Computed values

With HISS, we obtain for a Ga DB backed by three N atoms near the interface of Si3N4 with the polar faces of GaN (0.6 Å into the GaN from interface 1, the Ga face, (0001), of GaN against Si3N4, total charge 0, reaction: Ga-H + H′2 → Ga-H′ + HH′) (remark: one path at one site in one model; the H2 is bound to the site; not checked against measurements) a reactant-state energy measured from the neutral passivated site and a gas-phase H2 molecule at infinite separation of 0.91 eV, a TS energy vs. isolated neutral passivated site + H2(g) of 1.63 eV and a final-state energy relative to the isolated neutral passivated site and gas-phase H2 of 1.53 eV.